With HSE06@PBE, we obtain for corundum-type In₂O₃ a computed band gap of 2.46 eV. Experiment gives it an optical gap of 3.7 eV (corundum (α)).